Computed values

According to ωB97X-D3(BJ), gaseous InH2(SMe) (name: dihydrido(methanethiolato)indium) has a central atom–ligand distance d(In–H) of 1.707 angstrom, an In-S internuclear distance of 2.357 angstrom, a H–In–H angle of 129 °, a smallest H–In–S bond angle of 114 ° and a θ$_{max}$(H–In–S) of 117 °.
According to ωB97X-D3(BJ), gaseous InHEt2 (name: diethylhydridoindium) has a central atom–ligand distance d(In–H) of 1.737 angstrom, a central atom–ligand distance d(In–C) of 2.155 angstrom, a C–In–C angle of 120 °, a smallest C–In–H bond angle of 119 ° and a θ$_{max}$(C–In–H) of 121 °.
At the ωB97X-D3(BJ) level, gaseous InH2 (name: indium dihydride) shows a central atom–ligand distance d(In–H) of 1.749 angstrom and a H–In–H angle of 121 °.
According to ωB97X-D3(BJ), gaseous InH2Me⁻ (doublet, anion of: dihydrido(methyl)indium) has a central atom–ligand distance d(In–H) of 1.793 angstrom, an In-C internuclear distance of 2.225 angstrom, an angle C-In-H of 110 ° and a H–In–H angle of 111 °.
At the ωB97X-D3(BJ) level, gaseous InH3(C2H4) (name: (ethylene)trihydridoindium) shows a central atom–ligand distance d(In–H) of 1.725 angstrom, a central atom–ligand distance d(In–C) of 2.809 angstrom, a smallest C2H4-In-H angle of 93 degrees, a largest C2H4-In-H angle of 95 degrees, a minimum bond angle θ(H–In–H) of 119 ° and a largest angle subtended at In by two H atoms of 120 °.
At the ωB97X-D3(BJ) level, the gas-phase ligand exchange InF3 + Si2H6 → InHF2 + SiH3SiH2F shows a length of the newly formed In–H bond in the first product of 1.68 angstrom, a Mayer bond order between the newly bonded In and H atoms in the first product of 0.96, a net atomic charge of In in the first product by Hirshfeld partitioning of 0.80 e, a newly formed Si–F bond distance in product 2 of 1.61 angstrom, a Mayer bond order (MBO) of the newly formed Si–F bond in the second product of 1.06 and a Hirshfeld atomic charge of silicon at the reaction centre in the second product of 0.33 e.
At the ωB97X-D3(BJ) level, gaseous InH2(tBu) (name: (tert-butyl)dihydridoindium) shows a central atom–ligand distance d(In–H) of 1.731 angstrom, a central atom–ligand distance d(In–C) of 2.166 angstrom, a smallest C–In–H bond angle of 119 °, a θ$_{max}$(C–In–H) of 121 ° and a H–In–H angle of 119 °.
At the ωB97X-D3(BJ) level, the gas-phase ligand exchange InCp + AlH3 → InH + AlH2Cp shows a length of the newly formed In–H bond in the first product of 1.84 angstrom, a Mayer bond order between the newly bonded In and H atoms in the first product of 0.95, a net atomic charge of In in the first product by Hirshfeld partitioning of 0.23 e, a newly formed Al–C bond distance in product 2 of 2.23 angstrom, a Mayer bond order (MBO) of the newly formed Al–C bond in the second product of 1.88 and a Hirshfeld partial charge q(Al) in the second product of 0.40 e.
At the ωB97X-D3(BJ) level, gaseous InH(OtBu) (name: (tert-butoxo)hydridoindium) shows a central atom–ligand distance d(In–H) of 1.763 angstrom, an In-O internuclear distance of 1.998 angstrom and an angle H-In-O of 111 °.
At the PBE0-D3(BJ) level, gaseous InH3(NMe3) shows an In-H bond length (central atom to ligand) of 1.740 angstrom, an In-N bond length (central atom to ligand) of 2.382 angstrom, a partial charge on the central In from IAO population analysis of 0.39 e and a q$_{Bader}$(In), central atom of 1.13 e.
According to PBE0-D3(BJ), gaseous InH3(OMe2) has an In-H bond length (central atom to ligand) of 1.732 angstrom, an In-O bond length (central atom to ligand) of 2.385 angstrom, a partial charge on the central In from IAO population analysis of 0.46 e and a q$_{Bader}$(In), central atom of 1.16 e.
According to ωB97X-D3(BJ), gaseous InHCl2⁺ (doublet, cation of: dichlorohydridoindium) has an In-H internuclear distance of 1.655 angstrom, a central atom–ligand distance d(In–Cl) of 2.364 angstrom, a Cl–In–Cl angle of 69 ° and an angle Cl-In-H of 146 °.
At the PBE0-D3(BJ) level, gaseous [InH2(NEtMe)]2 shows an In-H bond length (central atom to ligand) of 1.725 angstrom, an In-N bond length (central atom to ligand) of 2.230 angstrom, a partial charge on the central In from IAO population analysis of 0.60 e, a q$_{Bader}$(In), central atom of 1.28 e and a M···M distance (M = central atom) of 3.248 angstrom.
At the ωB97X-D3(BJ) level, gaseous InHI⁺ (singlet, cation of: hydridoiodoindium) shows an In-H internuclear distance of 1.659 angstrom, an In-I internuclear distance of 2.494 angstrom and an angle H-In-I of 180 °.
According to ωB97X-D3(BJ), gaseous InH(OEt)⁻ (singlet, anion of: ethoxohydridoindium) has a central atom–ligand distance d(In–H) of 1.909 angstrom, an In-O internuclear distance of 2.123 angstrom and an angle H-In-O of 93 °.
According to ωB97X-D3(BJ), gaseous InH2(OSiMe3) (name: dihydrido(trimethylsiloxo)indium) has a central atom–ligand distance d(In–H) of 1.705 angstrom, an In-O internuclear distance of 1.981 angstrom, a H–In–H angle of 133 °, a smallest H–In–O bond angle of 112 ° and a θ$_{max}$(H–In–O) of 115 °.
At the PBE0-D3(BJ) level, gaseous InH2(iBu) shows an In-H bond length (central atom to ligand) of 1.733 angstrom, an In-C bond length (central atom to ligand) of 2.170 angstrom, a partial charge on the central In from IAO population analysis of 0.64 e and a q$_{Bader}$(In), central atom of 1.13 e.
According to ωB97X-D3(BJ), gaseous InHI⁻ (singlet, anion of: hydridoiodoindium) has an In-H internuclear distance of 1.872 angstrom, an In-I internuclear distance of 2.894 angstrom and an angle H-In-I of 93 °.
At the PBE0-D3(BJ) level, gaseous InHI2 shows an In-H bond length (central atom to ligand) of 1.706 angstrom, an In-I bond length (central atom to ligand) of 2.649 angstrom, a partial charge on the central In from IAO population analysis of 0.55 e and a q$_{Bader}$(In), central atom of 1.14 e.